Q: What does r2SCAN give for neutral antisite titanium on the tungsten sublattice (Ti(W)) (site 1 of 3) in W5Ta6Ti (Immm) (24-atom cell)?
A: The D(E) averaged from about 0.4 eV below to about 0.4 eV above E_F is 0.924 states/eV per atom.

Q: What does PBEsol give for Co2AgCu (I4/mmm)?
A: The D(E) averaged from about 0.4 eV below to about 0.4 eV above E_F is 1.135 states/eV per atom, the spin polarization P close to the Fermi level is -73.23 % and the largest single-site spin moment (m_max) is 1.731 μ_B.